First-principles data

1. CaCuSb2 (P4/nmm): r2SCAN+rVV10, for the best-conducting or the mean polarisation lowest plasmon energy (best-conducting or mean polarization) 2.53 eV
2. Ba8Pt3As (P-3m1), wavelength: 633, thickness: 200: PBEsol, for the best-conducting or the mean polarisation (remark: above a zero of ε1 at 1.81 eV that is too damped to count) lowest plasmon energy (best-conducting or mean polarization) 8.46 eV
3. tetragonal BaNi2As2 (I4/mmm): r2SCAN+rVV10, for the best-conducting or the mean polarisation lowest plasmon energy (best-conducting or mean polarization) 12.95 eV
4. LiBaAu (P-6m2), wavelength: 530, thickness: 10: PBE, for the best-conducting or the mean polarisation lowest plasmon energy (best-conducting or mean polarization) 3.25 eV